Computed values

Ti2Ni2AlBi in I-42d, N on Bi's site
functional: r²SCAN with HSE06 band edges
transition level ε(0/-1) measured from the VBM: 0.41 eV
transition level ε(0/-1) measured down from the CBM: 0.25 eV

C15 HfCo2 in Fd-3m, (100) surface, ending in half a plane of Hf over 2 Co
functional: r2SCAN
out-of-plane displacement of outer hafnium atoms (positive away from the slab centre): -0.31 angstrom

Rh2O3(II)-type gallium sesquioxide, $\mathrm{N_{O}}$ defect, 8d (0.15, 0.39, 0.4), at the defect's most favourable chemical potentials
functional: r²SCAN with HSE06 band edges
remark: further charges may be stable
defect formation energy at mid-gap: 3.10 eV

(010) K$_{2}$Nd(NO$_{3}$)$_{5}$·2H$_{2}$O surface in Fdd2, terminated by H (out of KOH), with H, O, KO (out of KOH), N, 2 O, O, O, O, O, N, NdNO, N, O, O, O, O, 2 O, N, KOH, H, O, O, H, KOH and N beneath, from the bulk band edges
functional: HSE06
remark: 4f levels left out
conduction band minimum below the vacuum level: 1.53 eV

La2Si3O9 in C2/m, (001) surface, ending in half a plane of O over 2 O and Si, from the bulk band edges
functional: r2SCAN
IP: 6.99 eV

ringwoodite (dimagnesium silicate), $\mathrm{Al_{Si}}$ defect
functional: r²SCAN with HSE06 band edges
remark: further charges may be stable
300 K emission peak width (FWHM) for capture of a CBM electron by the 0 charge state: 0.78 eV

NbNi4Rh in F-43m, (100) surface, ending in half a plane of Rh over 2 Ni
functional: r2SCAN
sphere-integrated magnetic moment of the topmost rhodium atoms: 0.46 μ_B
sphere-integrated magnetic moment of the topmost nickel atoms: 0.65 μ_B

LaRh0.5Pt0.5 in Cmcm, random alloy
functional: r2SCAN
V/N: 24.5 Å³/atom

(101) InAsS$_{3}$ surface in Pnma, As-terminated, with S and S beneath, from the bulk band edges
functional: r²SCAN+rVV10
conduction band minimum below the vacuum level: 4.38 eV

GaAs (gallium monoarsenide), $\mathrm{Ru_{Ga}}$ defect, at the chemical potential limit most favorable to the defect
functional: r²SCAN with HSE06 band edges
defect formation energy at mid-gap: 2.10 eV

ErP in Fm-3m, dilute Si solute
functional: r2SCAN
remark: it replaces P; with a chemical potential of -3.74 eV for the replaced atom
heat of solution ΔH$_{sol}$ from the pure element: -0.75 eV

MgZnTe2 in I-42d, N on Te's site, in the growth that favours it most
functional: r²SCAN+rVV10 with HSE06 band edges
formation energy at the VBM for charge state +1: 3.45 eV
formation energy at the VBM for charge state 0: 2.76 eV
formation energy at the VBM for charge state -1: 2.87 eV

CaF2 in Fm-3m, vacancy of Ca next to a vacancy of Ca
functional: HSE06
remark: the host may rearrange around v_Ca–v_Ca(-1); the host may rearrange around v_Ca–v_Ca(-2)
transition level ε(-1/-2) measured from the VBM: 1.77 eV
transition level ε(-1/-2) measured down from the CBM: 7.68 eV

CaV3Sb4 in Fmmm, dilute Nb solute
functional: r2SCAN
remark: it replaces V
ΔH$_{soln}$ (at solute saturation): 0.10 eV
volume change of the host lattice: 2.8 Å³ per solute atom
magnetic moment of the solute atom: 0.3 μ_B

(001) Cu$_{3}$Ti$_{2}$ surface in I4/mmm, Cu-terminated, with Ti beneath
functional: r2SCAN
surface formation energy: 1.99 J m⁻²

(11$\bar{1}$) WLuO$_{4}$ surface in P2/c, O-terminated, with 2 O beneath
functional: r²SCAN+U
surface formation energy: 0.92 J m⁻²